Calculated properties

Within HSE06-D3(BJ)//r2SCAN+rVV10, the reaction O-H* + Hf(NMe2)4 → O-Hf(NMe2)3* + HNMe2 (Hf(NMe2)4 = tetrakis(dimethylamido)hafnium) at a full inhibitor layer of dichlorodimethylsilane (bound by SiMe2Cl2 + H* → SiC2H6Cl* + HCl; 3.3 per nm²), less one molecule per cell, on amorphous HfO2 with 6.7 OH per 100 Å² of surface (1.19 nm² cell) (remark: not checked against measurements; one patch of a glass that a learned potential made; the top may be a constrained point on the way into the layer) is found to have a transition-state energy (relative to the separated reactants) of -0.33 eV, an activation barrier (from the adsorbed state) of 0.54 eV and a shift of the transition-state energy by the inhibitor (inhibited less uninhibited surface, each at its best site) of 1.72 eV.